compound & space group & case & method & remark & smallest eigenvalue of the on-site force-constant matrix of Ca [eV/Å²] & on-site force constant of Ca along the intermediate principal axis [eV/Å²] & Ca self-force constant along the stiffest principal axis [eV/Å²] \\
\hline
zinc-blende Ge$_{0.5}$Si$_{0.5}$ & F-43m & calcium incorporated on the silicon sublattice, ordered cell, q = 0, Ca relaxed off-site & r2SCAN & rough, as its electronic state depends on the k-points; rough, as an atom is too loosely held to be harmonic; sensitive to a small gap between the defect's levels & 3.4 & 5.1 & 9.8 \\